formula & symmetry & method & remark & m_e* [m0] \\
\hline
BiAcKCsTe4 & No. 10 & DFT-PBEsol & doubtful & 0.23 \\